Simulation summary

With DFT-r2SCAN, we obtain for SrPtTeO6 (11-20) in P312 (film thickness 10.5 Å) an electron affinity of 5.12 eV.

With DFT-r2SCAN, we obtain for a neutral Ti vacancy (8-fold site) in Ti3MnPd4 in P4/mmm (32-atom cell) a density of states N(E) averaged over approximately EF ± 0.4 eV of 0.595 states/eV per atom.

Calculations on a V_{Se}^0 center (site 2 of 6) in Hf4PtSe6Te4 in P3m1 (45-atom supercell, referenced to the pure elements) with rev-vdW-DF2 (remark: doubtful: it includes the strain energy of another functional's geometry) yield a defect formation energy of 3.82 eV.

Calculations on ordered Mg0.5Cd0.5S0.5Se0.5 in Pmc2_1 with HISS yield a theoretical bandgap of 3.29 eV.

Calculations on a sheet of WMoS3Se with DFT-r2SCAN yield a lattice parameter a of 3.215 Å, a cell length b of 5.566 Å, a mean NN distance of 2.425 Å, a geometric thickness (center to center of the outermost atoms) of 3.264 Å and an average distance between Mo and its 6 nearest neighbours of 2.448 Å.

Calculations on an isolated sheet of SnReS4 in Pmma (1-layer) with rev-vdW-DF2 yield a density of states N(E) averaged over approximately EF ± 0.2 eV of 0.421 states/eV per atom.

With GAM, we obtain for ordered PbTe0.5S0.5 in Pmmm a cell volume per atom of 33.7 Å³ per atom.

With TM, we obtain for a sheet of In4S5Br (middle pair) (remark: doubtful) an electron work function of 4.31 eV.